Simulation summary

Crystal	Case	Method	Remark	Energy change on moving the solute from a substitutional site in bulk Mo to the segregation site [eV]
Cu impurity in the Σ5 (001) twist GB of bcc Mo	X_Mo substitutional at the GB, distance to GB plane 1.4 Å, one X atom per 0.99 nm²	r²SCAN	this method missed its lab check	-0.51